Calculated properties

crystal & symmetry & case & theory & result \\
\hline
Bi$_{4}$SiSe$_{7}$ & P$\bar{3}$m1, No. 164 & arsenic at an interstitial site & r2SCAN+rVV10, against HSE06's band edges & min(E$_{T}$ − E$_{V}$, E$_{C}$ − E$_{T}$) for the deepest defect level 0.22 eV \\
GaPt$_{4}$Fe$_{3}$ & P4/mmm, No. 123 & (113) surface & r2SCAN meta-GGA & vacuum work function 4.64 eV \\
Au$_{3}$Ag$_{3}$Li & Cmmm, No. 65 & (151) surface & r2SCAN meta-GGA & specific surface energy 0.95 J m-2 \\
SnIr2O6 & C2/m & - & HSE06 hybrid DFT & theoretical smallest direct band-gap energy E$_{g}$,dir 1.56 eV \\